Computed values

formula	symmetry	method	remark	result	experiment
CuInSrTe3	P21/m, monoclinic	hybrid DFT (HSE06)	-	calculated Eg (direct) 0.70 eV; calculated Eg^SOC 0.59 eV; calculated minimum direct band gap with spin-orbit coupling 0.69 eV	-
Na3NpTe6Ti2	C2/m, monoclinic	hybrid DFT (HSE06)	-	calculated Eg (direct) 1.21 eV	-
AcO4ScSr	I4mm, tetragonal	hybrid DFT (HSE06)	-	calculated Eg (direct) 4.94 eV; calculated Eg^SOC 4.83 eV; calculated minimum direct band gap with spin-orbit coupling 4.85 eV	-
GeO6Pr2Zn	R-3, rhombohedral	hybrid DFT (HSE06)	4f levels left out	calculated Eg (direct) 5.34 eV	-
Ba3InS6Y	R-3c, rhombohedral	hybrid DFT (HSE06)	-	calculated Eg (direct) 3.63 eV; calculated Eg^SOC 3.46 eV	-
CuHPuSb	P3m1, trigonal	hybrid DFT (HSE06)	-	calculated Eg (direct) 0.96 eV	-
C11H14N2O7S	P21, monoclinic	hybrid DFT (HSE06)	-	calculated Eg (direct) 4.91 eV; calculated Eg^SOC 4.89 eV	-
CsRb2NbTe4	I-42m	hybrid DFT (HSE06)	-	calculated Eg (direct) 1.74 eV; calculated Eg^SOC 1.61 eV; calculated minimum direct band gap with spin-orbit coupling 1.61 eV	-
rubidium bisulfide	R3m, rhombohedral	hybrid DFT (HSE06)	-	calculated Eg (direct) 4.30 eV; calculated Eg^SOC 4.26 eV	-
LiNd4AgO8	Cmmm	hybrid DFT (HSE06)	4f levels left out	calculated Eg (direct) 2.47 eV	-
As2BaIn2	P2/m, monoclinic	hybrid DFT (HSE06)	-	calculated Eg (direct) 0.69 eV; calculated Eg^SOC 0.68 eV	-
K3O3PSe	P21/m, monoclinic	DFT (r2SCAN)	-	calculated Eg (direct) 3.94 eV	-
scandium sesquiselenide	C2/m, monoclinic	GW (G₀W₀@r²SCAN)	-	calculated Eg (direct) 2.59 eV; QP renormalization factor Z_VBM 0.76; Z_CBM 0.74; calculated Eg^SOC 1.81 eV; calculated minimum direct band gap with spin-orbit coupling 2.57 eV	Sc2Se3 (Fddd): band gap = 2.13 eV
Rb2NaPuCl6	P21/c	r²SCAN+rVV10	-	calculated Eg (direct) 1.15 eV; calculated Eg^SOC 1.00 eV	-
Na3Cu(NO3)(P2O7)·3H2O	P21/m, monoclinic	DFT (r2SCAN)	-	calculated Eg (direct) 2.10 eV	-
BrFRb2	P4/nmm, tetragonal	hybrid DFT (HSE06)	-	calculated Eg (direct) 5.57 eV; calculated Eg^SOC 5.41 eV; calculated minimum direct band gap with spin-orbit coupling 5.41 eV	-